Computed values

amorphous Ga-Zn-O with Ga:Zn = 5:1, O atom (bonded to 4 Ga; 3.01 Å from the defect) at an O vacancy (charge 0; the missing O was bonded to 3 Ga; nearest metals Ga at 1.6 Å, Ga at 1.7 Å, Ga at 2.1 Å, Zn at 2.8 Å and Ga at 3.0 Å); HSE06 on r²SCAN geometries (remark: such values missed their lab check; a learned potential made the glass); quadrupole coupling C_Q of ¹⁷O: -1.99 MHz